gaseous SeO2⁺, doublet, cation of: selenium dioxide / ωB97X-D3(BJ) / distance from the Se centre to the nearest ligand O atom 1.563 Å / longest center-to-ligand Se–O distance 1.716 Å / θ_O-Se-O 105 degrees
gaseous SeO2(OH)2, name: dihydroxodioxoselenium / ωB97X-D3(BJ) / distance from the Se centre to the nearest ligand O atom 1.584 Å / longest center-to-ligand Se–O distance 1.730 Å / smallest ∠(O–Se–O) 101 degrees / largest O–Se–O bond angle 125 degrees
gaseous SeO2Cl⁺, singlet, rearranged, cation of: chlorodioxoselenium / ωB97X-D3(BJ) / shortest Se–O distance 1.558 Å / Se–Cl distance 2.867 Å
gaseous SeO2Br⁺, singlet, rearranged, cation of: bromodioxoselenium / ωB97X-D3(BJ) / shortest Se–O distance 1.564 Å / Se–Br distance 3.077 Å